Calculated properties

When the neutral point defect V_Te in Ag2CdSnTe2Se2 (Fmm2, No. 42) (tellurium chemical potential at its upper limit) is calculated with r²SCAN+rVV10, the defect formation energy is 1.38 eV.